{"formula": "Cd₄SeSPo₂", "sg": "I-4", "xc": "DFT (r2SCAN)", "formation energy per atom [eV per atom]": -0.56}
{"formula": "CrGa₄", "sg": "R-3m", "xc": "r2SCAN+rVV10", "DOS near EF (about ±0.4 eV) [states/eV per atom]": 0.209}
{"formula": "Ba₄Mg₂RhCu", "sg": "P-6m2", "case": "neutral Rh_Mg (next to 3 Rh), 32-site supercell", "xc": "r2SCAN+rVV10", "DOS near EF (about ±0.4 eV) [states/eV per atom]": 0.843}
{"formula": "Y₂FeC₂", "sg": "C2/m", "case": "(001) face, t_film = 11.3 Å", "xc": "DFT (r2SCAN)", "DOS near EF (about ±0.2 eV) [states/eV per atom]": 0.492, "highest spin magnetic moment among all atomic sites [Bohr magnetons]": 1.531}
{"formula": "Mo4MgAl19", "sg": "P1", "case": "middle pair", "xc": "PET-OMat-S (machine-learned potential)", "E_int of the pair (< 0 for attraction) [eV]": 0.086}
{"formula": "ScBi₃S₆", "sg": "R-3", "xc": "DFT (r2SCAN)", "one-third of the trace of the high-frequency dielectric tensor": 9.299, "orientationally averaged refractive index in the long-wavelength limit": 3.050}
{"formula": "Hf₄NiSi", "sg": "P4/mcc", "xc": "DFT-LDA", "DOS near EF (about ±0.4 eV) [states/eV per atom]": 0.981}
{"formula": "Pb₂HgO₂Cl₂", "sg": "C2/m", "case": "(110) face, t_film = 11.0 Å", "xc": "SCAN+rVV10", "ionization potential [eV]": 6.45}